Computed values

TiSn2S4Se2 (#8) | PBE+D3(BJ) | heat of formation -0.69 eV/atom
NaCl-type LiI | PET-OMAD-S (machine-learned potential) | heat of formation -1.34 eV/atom [experiment: formation enthalpy -271 kJ/mol (cubic)]
MgHfN2 (#122) | DFT (PBE) | heat of formation -1.31 eV/atom
ZrSn3S8 (#12) | r2SCAN+D3(BJ) | heat of formation -0.87 eV/atom